Computed values

Within MS0, Nb₃MoRu₂ (P4/mmm, tetragonal) (+1.5% uniaxial strain along [001], other dimensions held) is found to have a theoretical E_gap of 0.00 eV. Ba2TiGeO6 (P4/mmm) (on the lattice of Ba2ZrGeO6) was studied in GW (G0W0 from HSE06), where its theoretical E_gap equals 3.37 eV. Within HSE06+D3, C₆Cl₂N₂S₄ (P2₁/c, monoclinic) (+1.2% biaxial strain in the (001) plane) is found to have a theoretical E_gap of 1.52 eV. Within r²SCAN, Ti₂PdAuGa₄ (Amm2, orthorhombic) is found to have a theoretical E_gap of 0.00 eV.